WC gives monoclinic Mg3Zn3Al4N8 (C2) (remark: doubtful: it includes the strain energy of another functional's geometry) an energy of mixing from Mg3Al2N4 and Zn3Al2N4 in the C2/c structure of 14.27 meV/atom.